Formula; Symmetry; System; Functional; Remark; Result
L10 PtZn; P4/mmm; -; RPBE; not checked against measurements; "product ρλ of resistivity and mean free path (constant mean free path, along a) 13.2 ×10⁻¹⁶ Ω m²; product ρλ of resistivity and mean free path (constant mean free path, along c) 8.27 ×10⁻¹⁶ Ω m²; product ρλ of resistivity and mean free path (constant mean free path, averaged over directions) 11.0 ×10⁻¹⁶ Ω m²"
GeNb3S6; P63/mcm; r2SCAN structure; r2SCAN; -; "product ρλ of resistivity and mean free path (constant mean free path, along a) 24.3 ×10⁻¹⁶ Ω m²; product ρλ of resistivity and mean free path (constant mean free path, along c) 300 ×10⁻¹⁶ Ω m²; product ρλ of resistivity and mean free path (constant mean free path, from the conductivity's mean over directions) 35.0 ×10⁻¹⁶ Ω m²"